Calculations on an antiparallel bilayer of MoS2 sliding from AbA BaB to AbA CbC stacking (sites lettered from the bottom, anions in capitals) with r²SCAN+rVV10 yield a lattice constant (fixed at the lone layer's) of 3.171 Å.
Calculations on the AbA BcB AbA BcB polytype of 4-layer WS$_2$ (sites lettered from the bottom, anions in capitals) with DFT-LDA (remark: not checked against measurements) yield a lattice constant (fixed at the lone layer's) of 3.131 Å, an electrostatic potential step (vacuum above minus below) of -80.5 mV and an out-of-plane 2D polarization (positive upward) of -0.713 pC/m.